Calculations on orthorhombic Ca5Tb4Ge10 [Cmmm, orthorhombic] with r2SCAN yield a shear modulus of 43 GPa and a Young's modulus of 105 GPa.
With r2SCAN, we obtain for monoclinic CaLaCo2Al4 [P21/m, monoclinic] a volume of 18.8 Å³/atom.
Calculations on a (101)-oriented surface of orthorhombic Ac2IrN3 [Immm, orthorhombic] with r²SCAN+rVV10 yield a surface energy of 1.60 J/m2.
With LDA against the same structure relaxed again, we obtain for rock-salt HfN [Fm-3m] (compare: structure) an energy in LDA above the lower structure in its try's report of 16 meV per atom.
With HSE06, we obtain for tetragonal ordered In0.5Al0.5Te [I4/mcm, tetragonal] a computed least direct gap of 0.26 eV and a computed band gap with spin-orbit coupling of 0.18 eV.
With r2SCAN, we obtain for the neutral carbon vacancy (VC) in orthorhombic TaNbC [Pca21, orthorhombic] (C-rich) a formation energy of 2.88 eV.
With r²SCAN+rVV10, we obtain for triclinic TiZnAl5As7 [P1, triclinic] a shear modulus of 32 GPa and a Young's modulus of 84 GPa.
Calculations on Cd3Al2Ge3O12 garnet with r2SCAN yield a density of 6.02 g/cm³, an energy above competing phases of -32 meV/atom and a cohesive energy of 4.90 eV/atom. In the lab, Cd3Al2Ge3O12 (Ia-3d) shows a density of 5.97 g/cm³ (garnet, powder, buoyancy in n-octane).
Calculations on tetragonal TaNi13Pd2Al4 [P42/m, tetragonal] with r2SCAN yield a largest atomic moment of 0.34 μB, a magnetisation of 0.12 T, a size of the spin polarisation at Fermi level of 74 % and a lead of parallel spins over the best other order of 7 meV per magnetic atom.
Calculations on monoclinic N3SO2F [Cc, monoclinic] with r²SCAN+rVV10 yield a formation energy of -0.50 eV/atom.
Calculations on orthorhombic CoNi2Si6 [Immm, orthorhombic] with r2SCAN yield a volume of 12.7 Å³/atom.
Calculations on a (111)-oriented surface of tetragonal TiSn3 [P42/mnm, tetragonal] with r2SCAN yield an adsorption energy of whole NH3 in r2SCAN of -1.28 eV.
With r2SCAN, we obtain for a (20-1)-oriented surface of monoclinic CuScS2 [C2/m, monoclinic] a surface energy of 0.44 J/m2.
With r2SCAN, we obtain for Sc4As3 [I-43d] a volume of 19.6 Å³/atom.
With r²SCAN with the RPA's correction, we obtain for L12 YPt3 [Pm-3m, cubic] a mean energy of a set of vacancies with the RPA's correction of 1.87 eV.
Calculations on tetragonal SnTe [P41212, tetragonal] with rev-vdW-DF2 yield a density of 6.38 g/cm³ and an energy above competing phases of 33 meV/atom. When SnTe (Fm-3m) is measured, the density is 6.5 g/cm³.